First-principles data

MACE-MPA-0 (machine-learned potential) predicts that ZrVC2 (P4/mmm) has a B_0 of 244 GPa.